Al2SbAs (P-4m2), Bi on Al's site, an ordered alloy, in the growth that favours it most, with chemical potentials relative to the elements of 0 eV for Bi and -0.45 eV for Al by r2SCAN+rVV10 with HSE06 band edges (remark: not checked against measurements) → formation energy at the VBM for charge state +2 0.81 eV, formation energy at the VBM for charge state +1 0.94 eV, formation energy at the VBM for charge state 0 1.54 eV, formation energy with the Fermi level at midgap 1.54 eV